Computed values

Formula	Space group	System	Functional	Remark	Result
bare rhodium (111) substrate	-	band of the N-H stretch of NH bonded to N and two Rh (one mode per cell) at the reacting site after the step N2H4 → NHNH2* + H* (N2H4 dissociates at a bond to H), A_cell = 1.0 nm²	rev-vdW-DF2	such values missed their lab check in r2SCAN+rVV10; the product may have lower forms	harm. freq. 3300 cm-1
α-cristobalite SiO2(101) with 4.9 single silanols per nm²	-	band of the C-H stretch of CH bonded to two C and Ru (the higher in wavenumber of 2 such; one mode per cell) at the reacting site after the step Ru(chd)(CO)3 → Ru(chd)(CO)2* + CO (chd = 1,3-cyclohexadiene), 1.6 nm² cell	rev-vdW-DF2	such values missed their lab check in r2SCAN+rVV10; the product may have lower forms	harm. freq. 3094 cm-1
bixbyite In2O3	Ia-3	interstitial O next to interstitial O, charge -2, C1 symmetry, local vibrational mode: the 3rd highest of 5	r2SCAN meta-GGA	its lab check passed, but had no case like this	harm. freq. 685 cm-1; harmonic vibrational frequency (80-site supercell, single k-point) 711 cm-1; harmonic frequency with ¹⁸O replacing ¹⁶O at both O sites of the defect 680 cm-1; harmonic LVM frequency (¹⁸O instead of ¹⁶O on one atom 2.55 Å away from the defect oxygen) 681 cm-1
otherwise H-covered Ge(001)-2×1	-	band of the rock of GeH3 bonded to Ge (4 modes per cell) at the reacting site after the step Ge2H6(g) → GeH3* + GeH3* (at the two atoms of one dimer (bare Ge and bare Ge)), 2.6 nm² cell	rev-vdW-DF2	the product may have lower forms	ω_harm (intensity-weighted mean) 430 cm-1
baddeleyite (ZrO₂)	-	Si atom occupying a Zr lattice site next to a Ge atom occupying a Zr lattice site, charge +1, C1 symmetry, local vibrational mode: the 2nd highest of 3, mainly a stretch of O-Si	HSE06 at r²SCAN's lattice	its lab check passed, but had no case like this	harm. freq. 899 cm-1
β-Si₃N₄(0001) with NH₂ and NH coverages of 6.0 and 6.0 nm⁻²	-	band of the bend of NH bonded to two Si (mixed with the antisymmetric Si-N stretch of NH bonded to two Si; one mode per cell) at the reacting site after the step N-H* + Hf(OMe)4 → N-Hf(OMe)3* + MeOH, A_cell = 1.5 nm²	rev-vdW-DF2	such values missed their lab check in r2SCAN+rVV10; the product may have lower forms	harm. freq. 1132 cm-1
hydroxylated monoclinic HfO2(-111), with 2.3 terminal OH and 2.3 bridging OH per nm²	-	band of the antisymmetric Hf-O stretch of O bonded to two Hf and Mo (one mode per cell) at the reacting site before the step O-MoF5* + H2O → O-MoF4(OH)* + HF (earlier: MoF6 binds at O-H and loses F as HF), 1.3 nm² cell	r²SCAN+rVV10	such values missed their lab check in r2SCAN+rVV10; other bonds also changed, which the equation doesn't show	harm. freq. 613 cm-1; ω_harm (D in place of H) 607 cm-1
A-La₂O₃	-	H interstitial defect next to a Ge atom occupying a La lattice site, charge +2, C1 symmetry, local vibrational mode: the 3rd highest of 3 found about its light atoms, a bend or wag of H across its bond to O	RPBE at r²SCAN's lattice	-	harm. freq. 790 cm-1
2H-WSe₂	-	Ta atom occupying a W lattice site next to a N atom occupying a Se lattice site, 2H polytype, at the measured lattice, charge 0, Cs symmetry, local vibrational mode: the highest of 4	HSE06 hybrid DFT	-	harm. freq. 624 cm-1
Ru(0001), with a quarter layer of O in hcp hollows (2×2)	-	band of the Ru-O stretch of O bonded to C and three Ru (2 modes per cell) at the reacting site after the step MeOH → OMe* + H* (MeOH dissociates at a bond to H), A_cell = 1.0 nm²	rev-vdW-DF2	such values missed their lab check in r2SCAN+rVV10; the product may have lower forms	ω_harm (intensity-weighted mean) 338 cm-1
AlN(10-10) with 1 ML NH₂ atop surface Al and 1 ML H atop surface N (one per site)	-	band of the wag of NH2 bonded to Al (the lower in wavenumber of 2 such; one mode per cell) at the reacting site after the step N-H* + HfCl4 → N-HfCl3* + HCl, A_cell = 0.9 nm²	r²SCAN+rVV10	noisy force constants; the product may have lower forms; less sure, as it couples to atoms that were held	harm. freq. 615 cm-1
GaAs	-	As vacancy next to a B atom occupying a Ga lattice site, charge +1, Cs symmetry, local vibrational mode: the 3rd highest of 3	HSE06 at r²SCAN's lattice	-	harmonic vibrational frequency (64-site supercell, single k-point) 368 cm-1